Q: What does MACE-MPA-0 (machine-learned potential) give for Zn-site In (site 1 of 2) in monoclinic MgZn₄ in No. 12 (substitution level 1/24)?
A: The substitution energy is 0.27 eV.

Task: estimate the rVV10 result for Cu2IrBr6 in R-3.
Answer: calculated VBM–CBM gap 0.00 eV

Task: estimate the r2SCAN result for a neutral Pt monovacancy in orthorhombic O₃PtSr in No. 63 (supercell size: 30 atoms) (remark: doubtful).
Answer: total spin magnetic moment of the cell 4 μB

Task: estimate the LDA result for a neutral Sc monovacancy (site 4 of 4) in monoclinic AlIn₂N₇Sc₄ in No. 8 (42 atoms per supercell, pure elements as reference) (remark: doubtful: it includes the strain energy of another functional's geometry).
Answer: defect formation energy 9.62 eV

Task: estimate the HSE06 result for the (1 1 0) tetragonal AlCoIrPt surface in No. 99 (slab thickness = 3.9 Å).
Answer: density of states within about 0.2 eV of the Fermi energy 0.346 states/eV per atom and maximum spin magnetic moment on a single atom 2.233 μB

Q: What does r2SCAN give for Mo-site Fe (site 3 of 3) in trigonal Mo₃S₆Te₂W in No. 156 (x_Fe = 16.7%)?
A: The total spin magnetic moment of the cell is 2.041 μB and the maximum spin magnetic moment on a single atom is 2.406 μB.

Q: What does r2SCAN give for monoclinic AlGa₂In₂N₇Sc₂ in No. 8?
A: The calculated VBM–CBM gap is 2.24 eV.

Task: estimate the r2SCAN result for monoclinic Al₂AsGa₄Sb₅ in No. 5.
Answer: formation energy per atom -0.28 eV atom⁻¹

Q: What does PET-OMat-S (machine-learned potential) give for Zn-site Mg in chalcopyrite zinc tin antimonide (substitution level 1/10)?
A: The substitution energy is -0.23 eV.

Task: estimate the r²SCAN+rVV10 result for a neutral K monovacancy in tetragonal CsIn₂KPb₂ in No. 99 (24 atoms per supercell, pure elements as reference).
Answer: defect formation energy 1.43 eV

Task: estimate the HSE06 result for Hg substituting for Zn in YRuZn2 in I4/mmm (1 in 16).
Answer: density of states within about 0.4 eV of the Fermi energy 0.271 states/eV per atom

Task: estimate the PBEsol result for Al-site Sn in orthorhombic AlC₂Nb₄ in No. 63 (substitution level 1/4) (remark: doubtful: it relaxed to a cell whose proportions differ from the given one's by over 8%).
Answer: density of states within about 0.4 eV of the Fermi energy 0.446 states/eV per atom